{"compound": "β-Si₃N₄(0001) with NH₂ and NH coverages of 6.0 and 6.0 nm⁻²", "system": "etch step (*N)2(*NH)SiH + HF(g) + H2O(g) → (*N)2(*NH)SiF + H2(g) + H2O(g) (HF replacing H, with H2O as the proton's relay), A_cell = 1.50 nm²", "method": "transition-state theory on HSE06-D3(BJ)//r2SCAN+rVV10 with a ωB97M-V cluster correction", "remark": "r2SCAN+rVV10 missed its lab check on barriers; a higher saddle may lie on the way", "base-10 logarithm of the first-order rate constant in s⁻¹ for reaction of the adsorbed reactant at 25 °C": -22.8, "base-10 logarithm of the first-order rate constant in s⁻¹ for reaction of the adsorbed reactant at 250 °C": -7.6, "base-10 logarithm of the first-order rate constant in s⁻¹ for reaction of the adsorbed reactant at 600 °C": 0.5}
{"compound": "otherwise bare Si(001)-2×1 with a single-atomic-layer Ge termination", "system": "reaction SiHCl* → SiCl* + H* (decomposition of an adsorbed fragment; the group's H moves to a surface Ge atom that is bonded to its site) bridging neighbouring atoms of two dimers in one row (Ge and Ge), in-plane supercell area 2.36 nm²", "method": "transition-state theory on RPBE//r2SCAN+rVV10", "remark": "r2SCAN+rVV10 missed its lab check on barriers; a state with two lone dangling bonds may have a lower, spin-polarized form", "decadic logarithm of the kinetic constant in 1/s from the starting configuration of the reaction path at 400 °C": 7.4, "decadic logarithm of the kinetic constant in 1/s from the starting configuration of the reaction path at 600 °C": 8.8, "decadic logarithm of the kinetic constant in 1/s from the starting configuration of the reaction path at 800 °C": 9.7, "decadic logarithm of the kinetic constant in 1/s from the starting configuration of the reaction path at 1000 °C": 10.3}
{"compound": "hydroxylated α-cristobalite SiO₂(101) (4.9 OH/nm², single silanols)", "system": "etch step (*O)3TiF + HF(g) + H2O(g) → (*O)2TiF2···*OH + H2O(g) (HF adding across the Ti-O back bond, with H2O as the proton's relay; Ti in place of the reacting Si atom), A_cell = 1.63 nm²", "method": "transition-state theory on r2SCAN+rVV10", "remark": "this method missed its lab check on barriers; a lower adsorbed state, with the proton already passed, may exist; the products lie above the transition state", "base-10 logarithm of the first-order rate constant in s⁻¹ for reaction of the adsorbed reactant at 25 °C": 9.2, "base-10 logarithm of the first-order rate constant in s⁻¹ for reaction of the adsorbed reactant at 250 °C": 10.6, "base-10 logarithm of the first-order rate constant in s⁻¹ for reaction of the adsorbed reactant at 600 °C": 11.3}
{"compound": "bare Co(0001) surface", "system": "reaction MoCl5 → MoCl4* + Cl* (dissociative adsorption), in-plane supercell area 0.84 nm²", "method": "transition-state theory on r2SCAN+rVV10", "remark": "this method missed its lab check on barriers; a higher saddle may lie on the way; a lower path may exist; the saddle covers only a later part of the step; the saddle may be that of another motion", "decadic logarithm of the kinetic constant in 1/s from the starting configuration of the reaction path at 100 °C": 11.8, "decadic logarithm of the kinetic constant in 1/s from the starting configuration of the reaction path at 200 °C": 11.9, "decadic logarithm of the kinetic constant in 1/s from the starting configuration of the reaction path at 300 °C": 12.0, "decadic logarithm of the kinetic constant in 1/s from the starting configuration of the reaction path at 400 °C": 12.1}
{"compound": "Cu(111) with 1.1 I per nm² on its terrace", "system": "etch step *CuI + *I → CuI2(g) (the Cu is an adatom, and takes I from the terrace), 0.88 nm² cell", "method": "transition-state theory on RPBE//r2SCAN+rVV10", "remark": "not checked against measurements; the products lie above the transition state", "log10 of the rate constant of the barrier-crossing step at 25 °C, with k in s⁻¹": 11.3, "log10 of the rate constant of the barrier-crossing step at 250 °C, with k in s⁻¹": 11.8, "log10 of the rate constant of the barrier-crossing step at 600 °C, with k in s⁻¹": 12.1}
{"compound": "otherwise H-covered Si(001)-2×1", "system": "reaction C2H5* → H* + C2H4(g) (β-hydride elimination; the group's β H atom goes to the Si atom that bore the alkyl) at the two atoms of one dimer (Si-C2H5 and Si-H), 2.36 nm² cell", "method": "transition-state theory on RPBE//r2SCAN+rVV10", "remark": "not checked against measurements", "log10 of k in 1/s for the activated step at a temperature of 400 °C": -11.0, "log10 of k in 1/s for the activated step at a temperature of 600 °C": -5.4, "log10 of k in 1/s for the activated step at a temperature of 800 °C": -1.8, "log10 of k in 1/s for the activated step at a temperature of 1000 °C": 0.6}
{"compound": "ZrN (100) surface, no adsorbates", "system": "etch step *NH + HCl(g) → Cl (on 1 Zr) + *NH-H (HCl splitting its H-Cl bond; once the site has reacted with 1 HCl), 1.36 nm² slab cell", "method": "transition-state theory on r2SCAN+rVV10", "remark": "not checked against measurements; a barrierless path may exist", "log10 of the first-order rate constant in s⁻¹ for reaction of the adsorbed reactant at 25 °C": 6.5, "log10 of the first-order rate constant in s⁻¹ for reaction of the adsorbed reactant at 250 °C": 9.3, "log10 of the first-order rate constant in s⁻¹ for reaction of the adsorbed reactant at 600 °C": 10.9}
{"compound": "otherwise clean Ge (001)-2×1 surface with −3.0% in-plane lattice strain", "system": "reaction Cl* + H* → HCl(g) (recombinative desorption) at neighbouring atoms of two dimers in one row (Ge-Cl and Ge-H), in-plane supercell area 2.41 nm²", "method": "transition-state theory on rev-vdW-DF2//r2SCAN+rVV10", "remark": "r2SCAN+rVV10 missed its lab check on barriers; a state with two lone dangling bonds may have a lower, spin-polarized form; the products lie above the transition state", "log10 of k in 1/s for the activated step at a temperature of 300 °C": 3.8, "log10 of k in 1/s for the activated step at a temperature of 400 °C": 5.1, "log10 of k in 1/s for the activated step at a temperature of 500 °C": 6.1}
{"compound": "otherwise clean Si(001)-2×1, with one C atom as the first atom's partner in its dimer", "system": "reaction H* + H* → H2(g) (recombinative desorption) at neighbouring atoms of two dimers in one row (Si-H and Si-H), 2.36 nm² cell", "method": "transition-state theory on HSE06-D3(BJ)//r2SCAN+rVV10", "remark": "r2SCAN+rVV10 missed its lab check on barriers", "log10 of k in 1/s for the activated step at a temperature of 400 °C": -2.1, "log10 of k in 1/s for the activated step at a temperature of 600 °C": 1.5, "log10 of k in 1/s for the activated step at a temperature of 800 °C": 3.7, "log10 of k in 1/s for the activated step at a temperature of 1000 °C": 5.2}
{"compound": "α-Al₂O₃(0001) slab with a fluorinated surface holding 15.3 F per nm²", "system": "ligand transfer F* + Ga(CH3)3 → CH3* + GaF(CH3)2, which hands CH3 to a top Al atom (originally bonded to 3 O and 3 F), 1.37 nm² slab cell", "method": "transition-state theory on r2SCAN+rVV10", "remark": "this method missed its lab check on barriers; the products lie above the transition state", "log10 of the first-order rate constant in s⁻¹ for reaction of the adsorbed reactant at 150 °C": -6.9, "log10 of the first-order rate constant in s⁻¹ for reaction of the adsorbed reactant at 250 °C": -3.1, "log10 of the first-order rate constant in s⁻¹ for reaction of the adsorbed reactant at 350 °C": -0.6}
{"compound": "GaN(0001) with adsorbed H", "system": "reaction GaH(g) + H* → GaH2* (insertion in a surface bond) at a surface Ga atom, 0.75 ML H coverage, 1.05 nm² surface cell", "method": "transition-state theory on rev-vdW-DF2//r2SCAN+rVV10", "remark": "not checked against measurements", "log₁₀ of the first-order rate constant for reaction from the adsorbed state, in s⁻¹, at 700 °C": 4.6, "log₁₀ of the first-order rate constant for reaction from the adsorbed state, in s⁻¹, at 900 °C": 6.2, "log₁₀ of the first-order rate constant for reaction from the adsorbed state, in s⁻¹, at 1100 °C": 7.2}